First-principles data

RPBE ΔSCF on r²SCAN+rVV10 geometries predicts that an N atom (bonded to 2 C and Ti) of intact adsorbed Ti(NMe2)4 on pristine W(110) (coverage 0.88 per nm²) (remark: not checked against measurements; at best metastable, as a reacted form is lower; the hole is probably overscreened in this small cell; a charge-transfer final state, so the main line may lie higher) has a N 1s BE shift vs. N bonded to 2 C and Ti in Ti(NMe2)4(g) (adsorbate-free surface WF added) of -0.17 eV.
r²SCAN ΔSCF predicts that a nitrogen–zirconium defect pair (NO–ZrLa) in hexagonal lanthanum sesquioxide (charge 0, on the O site with 4 La at 2.37 to 2.45 Å, atom: N with 1 Zr at 1.97 Å and 3 La at 2.39 Å, part of the defect) (remark: such values missed their lab check) has a N 1s binding energy minus that of nitrogen substituting for oxygen in charge state -1 of 0.83 eV, an initial-state N 1s binding-energy shift with respect to the N_O defect with charge -1 of 0.66 eV and a final-state contribution to the N 1s core-level shift relative to N on the O site in charge state -1 of 0.17 eV.
r²SCAN ΔSCF on r²SCAN+rVV10 geometries gives an N atom (in C8H24N4Ta; bonded to 2 C and Ta; N-C 1.44 to 1.46 Å, N-Ta 2.05 Å) of reacted Ta(NMe2)5 (split into C8H24N4Ta (on Ru) and C2H6N (on Ru)) on bare Ru(0001) (coverage 0.99 per nm²) (remark: not checked against measurements; other products may be lower) a core-level N 1s binding-energy shift (relative to N bonded to 2 C and Ta in gaseous Ta(NMe2)5, a mean over 5 such atoms, after adding the adsorbate-free surface's work function) of 0.17 eV, an initial-state part of the N 1s shift (relative to N bonded to 2 C and Ta in gaseous Ta(NMe2)5, a mean over 5 such atoms, after adding the adsorbate-free surface's work function) of 2.17 eV and a final-state (screening) part of the N 1s shift (relative to N bonded to 2 C and Ta in gaseous Ta(NMe2)5, a mean over 5 such atoms, after adding the adsorbate-free surface's work function) of -2.00 eV.
PBEsol ΔSCF on HSE06 geometries gives an N atom (bonded to 4 Ga at 1.93 to 1.97 Å; 4.2 Å from the defect's centre; 1.6 Å into the GaN from the interface at the Ga face (0001) of GaN) at an N vacancy with added H (charge 0; 0.9 Å into the GaN from the interface at the Ga face (0001) of GaN) in a stack of coherent epitaxial film of Al0.25Ga0.75N on the (0001) surface of GaN (remark: atoms' shifts narrowly missed their lab check; one small model of the interface; the alloy is an ordered stand-in) a N 1s CLS vs. the same atom with the defect absent of -0.23 eV, a N 1s binding-energy shift excluding final-state screening, vs. the same atom with no defect of -0.14 eV and a final-state (screening) contribution to the N 1s binding energy shift relative to the same atom in the defect-free structure of -0.09 eV.
PBEsol ΔSCF on r²SCAN geometries predicts that a silicon–silicon defect pair (SiN–SiN) in β-trisilicon tetranitride in P6_3/m, hexagonal (charge -2, on the N site with 3 Si at 1.73 to 1.74 Å, atom: N with 3 Si at 1.71 to 1.77 Å, 2.9 Å from the defect) (remark: such values missed their lab check) has a nitrogen 1s core-electron binding energy minus its value at the same site in the defect-free lattice of -1.79 eV and a ΔEB(N 1s) relative to the perfect-crystal N site average of -1.69 eV.
PBEsol ΔSCF on HSE06 geometries gives an N atom (bonded to 4 Si at 1.85 to 2.07 Å; 3.2 Å from the defect's centre; 5.5 Å into the amorphous Si3N4 from the interface at the N face (000-1) of GaN) at an N vacancy (charge +3; 3.7 Å into the amorphous Si3N4 from the interface at the Ga face (0001) of GaN) in a stack of Si3N4 on the polar faces of GaN (remark: atoms' shifts narrowly missed their lab check; one small model of the interface; includes a wider rearrangement of the stack; a bond of the stack has broken; a lower structure may be missing; includes this model's interface dipole) a ΔEB(N 1s) with respect to the mean EB inside the GaN without the defect of 2.14 eV, an initial-state term of the N 1s XPS chemical shift, measured from the mean peak position within the GaN layer of the defect-free model of 1.78 eV and a core-hole screening term in the nitrogen 1s photoemission shift from the mean line inside the GaN before the defect is introduced of 0.36 eV.
RPBE ΔSCF on r²SCAN+rVV10 geometries gives an N atom (bonded to 2 C and Mo, and to Mo of the surface; one of 3 alike) of intact adsorbed Mo(NMe2)4 on pristine Mo(110) (coverage 0.89 per nm²) (remark: not checked against measurements; partly dissociated, with a bond stretched by over 18%) a core-level N 1s binding-energy shift (relative to N bonded to 2 C and Mo in gaseous Mo(NMe2)4, after adding the adsorbate-free surface's work function) of -0.09 eV.
HSE06 ΔSCF gives an N atom (bonded to 3 Si at 1.76 to 1.82 Å; 3.6 Å from the defect's centre; 0.3 Å into the amorphous Si3N4 from the interface) at an N vacancy with added H (charge 0; 0.3 Å into the amorphous Si3N4 from the interface) in a stack of Si(001) with an overlayer of Si3N4 (remark: atoms' shifts narrowly missed their lab check; one small model of the interface; atoms move off their sites) a N 1s CLS vs. the same atom with the defect absent of 0.00 eV.
r²SCAN ΔSCF on HSE06 geometries gives an N atom (bonded to 1 Al at 1.88 Å and 3 Ga at 1.92 to 1.95 Å; 3.4 Å from the defect's centre; 3.9 Å into the Al0.25Ga0.75N from the interface at the metal face (0001) of Al0.25Ga0.75N) at a Ga dangling bond (backed by three N) with Si in place of the Ga (charge 0; 0.5 Å into the Al0.25Ga0.75N from the interface at the metal face (0001) of Al0.25Ga0.75N) in a stack of SiO2 on polar-face Al0.25Ga0.75N (remark: atoms' shifts narrowly missed their lab check; one small model of the interface) a ΔEB(N 1s) with respect to the mean EB inside the Al0.25Ga0.75N without the defect of -0.09 eV.
r²SCAN ΔSCF on r²SCAN+rVV10 geometries gives an N atom (bonded to C and Mo; accepting an H bond from O; one of 2 alike) of intact adsorbed Mo(NtBu)2(NMe2)2 on amorphous Al2O3 with 7.2 OH per nm² (coverage 0.45 per nm²) (remark: not checked against measurements; one small patch, and a learned potential made the glass; the surface is metastable, as it has a lower form; at best metastable, as a reacted form is lower; a bond of the surface opens) a core-level N 1s binding-energy shift (relative to N bonded to C and Mo in gaseous Mo(NtBu)2(NMe2)2) of 0.77 eV, an initial-state part of the N 1s shift (relative to N bonded to C and Mo in gaseous Mo(NtBu)2(NMe2)2) of 1.38 eV and a final-state (screening) part of the N 1s shift (relative to N bonded to C and Mo in gaseous Mo(NtBu)2(NMe2)2) of -0.61 eV.
PBEsol ΔSCF on HSE06 geometries predicts that an N atom (bonded to 3 Si at 1.70 to 1.92 Å; 2.7 Å from the defect's centre; 1.0 Å into the amorphous Si3N4 from the interface) at an O vacancy (charge -1; spin moment 1 μB; 0.4 Å into the amorphous SiO2 from the interface) in a stack of SiO2/Si3N4 stack (remark: atoms' shifts narrowly missed their lab check; one small model of the interface; the mean of any spin-split line; the carrier is trapped on other atoms nearby) has a N 1s binding energy shift relative to the average inside the defect-free amorphous Si3N4 of -0.83 eV.
r²SCAN ΔSCF predicts that an N atom (bonded to 4 Ti at 2.04 to 2.20 Å and 1 Hf at 2.30 Å; 2.1 Å from the defect's centre; in the electrode's outer plane against the amorphous HfO2) at a Ti vacancy (in the electrode's outer plane against the amorphous HfO2) in a stack of MIM capacitor with TiN(001) electrodes, amorphous HfO2 and amorphous SiO2 dielectrics and 1.7 added O per nm² (remark: atoms' shifts narrowly missed their lab check; one small model of the interface; the stack has a lower, rebuilt form) has a N 1s CLS vs. the same atom with the defect absent of -0.59 eV.
PBEsol ΔSCF on r²SCAN+rVV10 geometries predicts that an N atom (bonded to 2 N, and to Zr of the surface) of intact adsorbed benzotriazole on bare m-ZrO2(-111) surface (coverage 0.75 per nm²) (remark: not checked against measurements; less sure, as electrons probably drifted into a level that the hole pulls down) has a core-level N 1s binding-energy shift (relative to N bonded to 2 N in gaseous benzotriazole) of 0.65 eV.
HSE06 ΔSCF gives an N atom (bonded to 4 Ga at 1.91 to 1.99 Å; 2.1 Å from the defect's centre; 1.5 Å into the GaN from the interface at the Ga face (0001) of GaN) at a Ga dangling bond (backed by three N) with added O (charge -1; 0.2 Å into the GaN from the interface at the Ga face (0001) of GaN) in a stack of SiO2 on polar-face GaN (remark: atoms' shifts narrowly missed their lab check; one small model of the interface) a ΔEB(N 1s) with respect to the mean EB inside the GaN without the defect of -0.77 eV.
HSE06 ΔSCF on r²SCAN+rVV10 geometries predicts that an N atom (in a molecule with no bond to the surface; bonded to 3 C and Al) of intact adsorbed AlH3(NMe3) on α-cristobalite SiO2(101) surface with 4.9 single silanol groups per nm² (coverage 0.61 per nm²) (remark: not checked against measurements) has a core-level N 1s binding-energy shift (relative to N bonded to 3 C and Al in gaseous AlH3(NMe3)) of 0.20 eV.
r²SCAN ΔSCF gives a magnesium–beryllium defect pair (Mg_Ga–Be_i) in α-gallium mononitride (charge +1, atom: N with 1 Be at 1.66 Å, 3 Ga at 1.99 to 2.06 Å and 1 Mg at 2.11 Å, 1.7 Å from the defect) (remark: such values missed their lab check) a change in nitrogen 1s binding energy from its perfect-crystal value of 0.65 eV, a N 1s BE shift due to initial-state effects, relative to the perfect lattice of 0.56 eV and a screening contribution to the N 1s binding-energy shift with respect to the pristine crystal of 0.09 eV.